Computed values

## kesterite Cu2ZnSnSe4 (I-4), +2.4% biaxial strain in the (001) plane, other dimensions held
DFT-PBEsol results
E(ε) − E(0): 10.53 meV atom⁻¹
half-trace of the in-plane stress tensor (compression negative): 3.063 GPa

## Pt$_{3}$TiSSe$_{7}$ (P3m1, #156), (11-20) in-plane biaxial strain of +1.2%
PBE+D3(BJ) results
mean atomic volume: 20.5 Å³ per atom

## SnSi$_{5}$Ge$_{6}$ (P3m1, #156), (0001) in-plane biaxial strain of +3%
DFT-PBEsol results
mean atomic volume: 23.5 Å³ per atom

## VTaC$_{2}$ (P4/mmm, #123)
PET-OMAD-S (machine-learned potential) results
elastic stiffness c44: 123.4 GPa